| Formula | Symmetry | Method | Result | measured |
|---|---|---|---|---|
| Hf3VP4 | P3m1 | r²SCAN | mean Bader basin volume (Hf) 13.1 Å³; mean Bader basin volume (V) 10.2 Å³; mean Bader basin volume (P) 22.0 Å³ | - |
| K2PaF6 (potassium protactinium fluoride) | P-62m | r²SCAN | volume 15.5 Å³ per atom | - |
| Cu1 Li5 O8 P2 | Pm | r²SCAN | field gradient Vzz (Cu) 4.76 ×10²¹ V/m²; field gradient's asymmetry (Cu) 0.74; quadrupole coupling size (Cu) 25.3 MHz; highest NQR line (Cu) 13.8 MHz | - |
| CoFeF6 (cobalt iron fluoride) | P-1 | GW (G0W0@r2SCAN) | calculated band gap 2.77 eV | - |
| ammonia | P213 | r2SCAN+rVV10 | electron density of states mass 0.50 m_e; effective density of conduction states at 300 K 9e+18 per cm³; distance to the next conduction band 2.58 eV; hole mass 5.8 m_e; hole density of states mass 5.0 m_e; effective density of valence states at 300 K 2.8e+20 per cm³ | - |
| Sr8Pd3In4N5 (strontium palladium indium nitride) | Immm | r²SCAN | nearest neighbours (Pd–N) 1.92 Å; nearest neighbours (Sr–N) 2.47 Å; nearest neighbours (In–In) 3.07 Å | - |
| Ba6Co5O15 | P1 | r2SCAN+U | elastic constant (C44) 60.4 GPa; elastic constant (C55) 60.1 GPa; elastic constant (C66) 61.8 GPa; elastic constant (C14) 10.8 GPa; elastic constant (C15) 6.3 GPa; elastic constant (C16) 8.1 GPa | - |
| BaIr3Sn2 | P6/mmm | r²SCAN | width of hyperbolic range 0.00 eV; mean interband ε2 from 800 to 2500 nm 36 | - |
| Mn3Fe5 intermetallic | Cmmm | r²SCAN | electrons per atom (filled shells, Mn 3d) 5.7; band centre from the Fermi level (filled shells, Mn 3d) -2.74 eV; electrons per atom (filled shells, Fe 3d) 6.8; band centre from the Fermi level (filled shells, Fe 3d) -2.45 eV | - |
| Bi2CuUS6 (bismuth copper uranium sulfide) | R3 | HSE | calculated least direct gap 2.12 eV | - |
| AuTiS2 (gold titanium sulfide) | R-3m | r²SCAN | states at the Fermi level 0.40 per eV per atom | - |
| Na3Ni3AsO8 | P-1 | r2SCAN+U | effective density of valence states at 300 K 2e+20 per cm³; distance to the next valence band of its spin 0.00 eV; distance to the valence top of the other spin 0.95 eV | - |
| barium cuprate | P3121 | r²SCAN | shear modulus 26.7 GPa; Young's modulus 72.8 GPa; Poisson ratio 0.36; density 5.90 g/cm³; hydrostatic bulk modulus 88.0 GPa; universal anisotropy index 0.27 | BaCuO2 (Im-3m): bulk modulus = 114 GPa |
| ScRhGe (scandium rhodium germanide) | Ima2 | r²SCAN | mean Bader basin volume (Sc) 10.6 Å³; mean Bader basin volume (Rh) 19.7 Å³; mean Bader basin volume (Ge) 18.7 Å³ | - |
| SrIr4In2Ge4 (strontium iridium indium germanide) | I-42m | r²SCAN | mean electron effective mass 0.94 electron masses | - |
| Ti2CuAu intermetallic | P4mm | r²SCAN | mean Bader basin volume (Ti) 12.5 Å³; mean Bader basin volume (Cu) 14.8 Å³; mean Bader basin volume (Au) 21.5 Å³ | - |
| Cd1 P1 Sb1 | C2 | r2SCAN+rVV10 | formation energy -0.05 eV per atom | - |
| SrGaBi2 intermetallic | P4/nmm | r2SCAN+rVV10 | reflectance (450 nm) 59 %; reflectance (550 nm) 56 %; reflectance (633 nm) 52 %; reflectance (650 nm) 51 % | - |
| Ni3Cu3Zn2B | P-62m | r²SCAN | mean Bader basin volume (Ni) 11.1 Å³; mean Bader basin volume (Cu) 11.4 Å³; mean Bader basin volume (Zn) 11.5 Å³; mean Bader basin volume (B) 7.1 Å³ | - |
| Ni12ZnB5 | Immm | r²SCAN | absorption of a small sphere in water (400 to 700 nm) 17 μm²/μm³; absorption of a small sphere in water (700 to 1350 nm) 4.2 μm²/μm³ | - |
| Ca2RhNbO6 (calcium rhodium niobium oxide) | P21/c | r²SCAN | bulk over shear modulus 2.11; longitudinal sound speed 7.58 km/s; transverse sound speed 4.09 km/s; mean sound speed 4.56 km/s; Debye temperature 598 K; minimum lattice thermal conductivity 1.7 W/(m K) | - |
| C22H24O2 | P-1 | r²SCAN | r2SCAN gap without the coupling 2.38 eV | - |
| Cl4 I2 Np1 Rb2 | I4/mmm | r2SCAN+U | nearest neighbours (Np–Cl) 2.59 Å; nearest neighbours (Np–I) 3.02 Å; nearest neighbours (Rb–I) 3.86 Å | - |
| rock salt dysprosium monosulfide | - | r²SCAN | nearest neighbours (Dy–S) 2.75 Å | - |